First-principles data

[WC] Sc4P3N (Pm-3m) (remark: doubtful: it includes the strain energy of another functional's geometry): alloy formation enthalpy from the Fm-3m parent compounds ScN and ScP = 268.6 meV per atom